{"formula": "ZnSn₃O₄", "sg": "P4mm", "xc": "HSE06@PBE", "calculated band gap [eV]": 1.81}
{"formula": "aluminium nitride (AlN)", "sg": "Fm-3m", "measured": "AlN (wurtzite, P63mc): band gap = 6.2 eV (298 K)", "xc": "GW (G0W0 from PBE)", "calculated band gap [eV]": 6.26}